Simulation summary

Within HSE06, the neutral Ag self-interstitial (Ag<sub>i</sub>) in LiCa<sub>2</sub>AgCl<sub>6</sub> (R3) (30-atom supercell) (remark: doubtful) is found to have a net spin magnetic moment per cell of 0.500 Bohr magnetons and a max. atomic spin moment m<sub>s</sub> of 0.150 Bohr magnetons. Within PBEsol, a Zn atom occupying a Ge lattice site (Zn<sub>Ge</sub>) in GeCu<sub>2</sub>O<sub>4</sub> (C2/c) (1 out of 4) (remark: doubtful: it relaxed to a cell whose proportions differ from the given one's by over 8%) is found to have a net spin magnetic moment per cell of 0.000 Bohr magnetons and a max. atomic spin moment m<sub>s</sub> of 0.348 Bohr magnetons. The neutral P vacancy (Vac<sub>P</sub>) in VPO<sub>4</sub>F (P-1) (28-atom supercell) was studied in PBEsol, where its net spin magnetic moment per cell equals 1 Bohr magnetons and its max. atomic spin moment m<sub>s</sub> equals 0.157 Bohr magnetons. The neutral Au vacancy (V<sub>Au</sub>) in Cs<sub>3</sub>KAu<sub>2</sub>P<sub>2</sub> (Pm) (32-atom supercell) was studied in PBEsol (remark: doubtful: the moment doesn't fit the electron count, so bands are partly filled on this k-mesh), where its net spin magnetic moment per cell equals 0.744 Bohr magnetons and its max. atomic spin moment m<sub>s</sub> equals 0.126 Bohr magnetons. Within r2SCAN+D3(BJ), a Ga atom occupying a Sn lattice site (Ga<sub>Sn</sub>) in Cs<sub>2</sub>SnCl<sub>2</sub>At<sub>2</sub> (I4/mmm) (1 out of 5) (remark: doubtful) is found to have a net spin magnetic moment per cell of 0.500 Bohr magnetons and a max. atomic spin moment m<sub>s</sub> of 0.145 Bohr magnetons. Within r²SCAN, a Mn atom occupying a vanadium lattice site (Mn<sub>V</sub>) in TiVO<sub>3</sub> (R3c) (1 out of 8) is found to have a net spin magnetic moment per cell of 2 Bohr magnetons and a max. atomic spin moment m<sub>s</sub> of 4.356 Bohr magnetons. Within r2SCAN+D3(BJ)-ATM, a Zr atom occupying a Cd lattice site (Zr<sub>Cd</sub>) in zinc blende CdSe (1 out of 16) (remark: doubtful: the moment doesn't fit the electron count, so bands are partly filled on this k-mesh) is found to have a net spin magnetic moment per cell of 1.83 Bohr magnetons and a max. atomic spin moment m<sub>s</sub> of 0.962 Bohr magnetons. A K atom occupying a Rb lattice site in Rb2RhF6 (P-3m1, trigonal) (substituted fraction x = 1/6) was studied in r²SCAN, where its net spin magnetic moment per cell equals 3 Bohr magnetons and its max. atomic spin moment m<sub>s</sub> equals 0.650 Bohr magnetons. A N atom occupying an O lattice site (N<sub>O</sub>) (site 4 of 4) in YScTa<sub>2</sub>O<sub>8</sub> (C2) (1 out of 16) was studied in AM05, where its net spin magnetic moment per cell equals 1 Bohr magnetons and its max. atomic spin moment m<sub>s</sub> equals 0.624 Bohr magnetons. Within r2SCAN+D3(BJ), a Re atom occupying a Hg lattice site (Re<sub>Hg</sub>) in stannite-type Cu<sub>2</sub>HgSiTe<sub>4</sub> (1 out of 5) (remark: doubtful: the moment doesn't fit the electron count, so bands are partly filled on this k-mesh) is found to have a net spin magnetic moment per cell of 0.500 Bohr magnetons and a max. atomic spin moment m<sub>s</sub> of 0.242 Bohr magnetons. The neutral Sn vacancy (V<sub>Sn</sub>) (site 2 of 2) in Sn<sub>3</sub>Si<sub>3</sub>N<sub>8</sub> (C2) (28-atom supercell) was studied in LDA, where its net spin magnetic moment per cell equals 4 Bohr magnetons and its max. atomic spin moment m<sub>s</sub> equals 0.273 Bohr magnetons. Within PBEsol, Cs<sub>6</sub>Li<sub>9</sub>S<sub>2</sub>Br<sub>13</sub> (P1) (long dopant–dopant distance) is found to have a net spin magnetic moment per cell of 2 Bohr magnetons, a max. atomic spin moment m<sub>s</sub> of 0.504 Bohr magnetons and an energy of the pair relative to the two isolated defects of -0.043 eV. A vanadium atom occupying a Zr lattice site in ZrGe<sub>2</sub>N<sub>4</sub> (Cc) (1 out of 4) was studied in r²SCAN, where its net spin magnetic moment per cell equals 1 Bohr magnetons and its max. atomic spin moment m<sub>s</sub> equals 0.785 Bohr magnetons. A Rb atom occupying a Ba lattice site (Rb<sub>Ba</sub>) in NiAs-type BaO (1 out of 18) was studied in PBEsol, where its net spin magnetic moment per cell equals 0.924 Bohr magnetons and its max. atomic spin moment m<sub>s</sub> equals 0.062 Bohr magnetons. A Te atom occupying a Sb lattice site (Te<sub>Sb</sub>) in Ba<sub>4</sub>SbBiO (I4mm) (1 out of 5) was studied in PBEsol (remark: doubtful), where its net spin magnetic moment per cell equals 0.222 Bohr magnetons and its max. atomic spin moment m<sub>s</sub> equals 0.007 Bohr magnetons. Sb substituting for Si in LiGaSi2O6 (C2/c) (1 in 8) was studied in r2SCAN+D3(BJ), where its net spin magnetic moment per cell equals 1 Bohr magnetons and its max. atomic spin moment m<sub>s</sub> equals 0.238 Bohr magnetons. Within optB86b-vdW, a neutral interstitial H atom (H<sub>i</sub>) in CuAsO<sub>4</sub> (I-4) (24-atom supercell) is found to have a net spin magnetic moment per cell of 1 Bohr magnetons and a max. atomic spin moment m<sub>s</sub> of 0.584 Bohr magnetons. Li substituting for Zn in MnZnSnSe4 (Imma) (1 in 4) was studied in HSE06, where its net spin magnetic moment per cell equals 18.51 Bohr magnetons and its max. atomic spin moment m<sub>s</sub> equals 4.491 Bohr magnetons. Within Hartree-Fock, neutral Y on the I site (Y<sub>I</sub>) (site 3 of 5) in Y<sub>6</sub>CoI<sub>10</sub> (P-1) (34-atom supercell) is found to have a net spin magnetic moment per cell of 0.000 Bohr magnetons and a max. atomic spin moment m<sub>s</sub> of 2.715 Bohr magnetons. A Zr atom occupying a Mg lattice site (Zr<sub>Mg</sub>) in Mg<sub>2</sub>Si (Fm-3m) (doped with 2.5% zirconium) was studied in PBEsol (remark: doubtful), where its net spin magnetic moment per cell equals 0.306 Bohr magnetons and its max. atomic spin moment m<sub>s</sub> equals 0.048 Bohr magnetons. Within r²SCAN, a Bi atom occupying a Ge lattice site (Bi<sub>Ge</sub>) in GeSe<sub>2</sub> (I-42d) (1 out of 16) is found to have a net spin magnetic moment per cell of 1 Bohr magnetons and a max. atomic spin moment m<sub>s</sub> of 0.140 Bohr magnetons. Within WC, the neutral N vacancy (V<sub>N</sub>) (site 5 of 5) in Al<sub>3</sub>B<sub>2</sub>N<sub>5</sub> (R3m) (40-atom supercell) (remark: doubtful: the moment doesn't fit the electron count, so bands are partly filled on this k-mesh) is found to have a net spin magnetic moment per cell of 0.875 Bohr magnetons and a max. atomic spin moment m<sub>s</sub> of 0.181 Bohr magnetons. Within PBEsol, a Dy atom occupying a Lu lattice site (Dy<sub>Lu</sub>) in scheelite-type LuVO<sub>4</sub> (doped with 25% dysprosium) is found to have a net spin magnetic moment per cell of 5 Bohr magnetons and a max. atomic spin moment m<sub>s</sub> of 4.873 Bohr magnetons. A neutral Cu interstitial in CsNbP2O8 (C2/m) (36-atom cell) was studied in LDA+U (remark: doubtful), where its net spin magnetic moment per cell equals 0.000 Bohr magnetons and its max. atomic spin moment m<sub>s</sub> equals 0.000 Bohr magnetons. Within r²SCAN, the neutral Gd vacancy (V<sub>Gd</sub>) in GdCu<sub>4</sub>In (F-43m) (24-atom supercell) (remark: doubtful) is found to have a net spin magnetic moment per cell of 21.48 Bohr magnetons and a max. atomic spin moment m<sub>s</sub> of 6.830 Bohr magnetons. Within rVV10, a vanadium atom occupying a Hf lattice site (site 2 of 3) in Hf<sub>3</sub>ZrS<sub>5</sub>Se<sub>3</sub> (P3m1) (1 out of 9) (remark: doubtful: the moment doesn't fit the electron count, so bands are partly filled on this k-mesh) is found to have a net spin magnetic moment per cell of 1.221 Bohr magnetons and a max. atomic spin moment m<sub>s</sub> of 1.239 Bohr magnetons. Neutral Ga on the Te site (Ga<sub>Te</sub>) in MgGaAlSe<sub>3</sub>Te (P1) (35-atom supercell) was studied in MVS, where its net spin magnetic moment per cell equals 0.995 Bohr magnetons and its max. atomic spin moment m<sub>s</sub> equals 0.211 Bohr magnetons. Within r²SCAN, the neutral Ca vacancy (V<sub>Ca</sub>) (site 2 of 2) in CaGeO<sub>3</sub> (C2/c) (40-atom supercell) is found to have a net spin magnetic moment per cell of 2 Bohr magnetons and a max. atomic spin moment m<sub>s</sub> of 0.658 Bohr magnetons. Within r²SCAN, the neutral Sb vacancy (V<sub>Sb</sub>) (site 2 of 2) in Al<sub>4</sub>PAsSb<sub>2</sub> (I-4) (40-atom supercell) is found to have a net spin magnetic moment per cell of 1 Bohr magnetons and a max. atomic spin moment m<sub>s</sub> of 0.068 Bohr magnetons. Within r²SCAN, a neutral Cu-on-Ni antisite in PdNiCu (I4mm) (27-atom cell) (remark: doubtful) is found to have a net spin magnetic moment per cell of 6.939 Bohr magnetons. A Cl atom occupying a S lattice site (Cl<sub>S</sub>) in BaCoSO (P2<sub>1</sub>/m) (1 out of 8) was studied in BEEF-vdW, where its net spin magnetic moment per cell equals 1.002 Bohr magnetons and its max. atomic spin moment m<sub>s</sub> equals 2.177 Bohr magnetons. Zn substituting for Ge in Mn2PtGe (P4/mmm) (1 in 8) was studied in r²SCAN (remark: doubtful), where its net spin magnetic moment per cell equals 62.33 Bohr magnetons.